Computed values

BuPO3H2 adsorbed on amorphous SiO2 with 4.1 OH per nm², adsorbed without dissociation, 0.69/nm²
functional: rev-vdW-DF2//r2SCAN+rVV10
remark: the same calculation in r2SCAN+rVV10 missed its lab check; one small patch, and a learned potential made the glass; the surface is metastable, as it has a lower form
E_ads (negative for stable adsorption): -1.51 eV